r2SCAN+rVV10 with HSE06 band edges run on rhombohedral AlF3 (10-14)/cubic GeTe (110) heterointerface finished: valence-band edge of AlF3 above that of GeTe = -7.96 eV, conduction-band edge of AlF3 above that of GeTe = 2.50 eV
r2SCAN+rVV10 with HSE06 band edges run on Fd-3m Ge(110) on Fd-3m La2Zr2O7(110) finished: valence-band edge of Ge above that of La2Zr2O7 = 3.77 eV, conduction-band edge of Ge above that of La2Zr2O7 = -1.11 eV
r2SCAN+rVV10 with HSE06 band edges run on hexagonal CuAlO2 (10-10)/tetragonal Si3Ge (110) [diamond structure (100)] heterointerface finished: valence-band edge of CuAlO2 above that of Si3Ge = -1.54 eV, conduction-band edge of CuAlO2 above that of Si3Ge = 1.14 eV
r2SCAN+rVV10 with HSE06 band edges run on orthorhombic AlInN2 (100) [wurtzite (11-20)]/fluorite CaF2 (110) heterointerface finished: valence-band edge of AlInN2 above that of CaF2 = 5.15 eV, conduction-band edge of AlInN2 above that of CaF2 = -1.83 eV
r2SCAN+rVV10 with HSE06 band edges run on cubic AlP (100)/orthorhombic LaInO3 (100) heterointerface finished: valence-band edge of AlP above that of LaInO3 = 2.01 eV, conduction-band edge of AlP above that of LaInO3 = -0.0719 eV
r2SCAN+rVV10 with HSE06 band edges run on rhombohedral InSe (0001)/trigonal HfS2 (0001) heterointerface finished: valence-band edge of InSe above that of HfS2 = 1.06 eV, conduction-band edge of InSe above that of HfS2 = 0.335 eV
r2SCAN+rVV10 with HSE06 band edges run on Fm-3m PbSe(110) on Fm-3m Rb2TeCl6(110) finished: valence-band edge of PbSe above that of Rb2TeCl6 = 1.84 eV, conduction-band edge of PbSe above that of Rb2TeCl6 = -0.928 eV
r2SCAN+rVV10 with HSE06 band edges run on tetragonal RbN3 (001)/tetragonal CdZnTe2 (001) [zincblende (100)] heterointerface finished: valence-band edge of RbN3 above that of CdZnTe2 = -1.70 eV, conduction-band edge of RbN3 above that of CdZnTe2 = 2.33 eV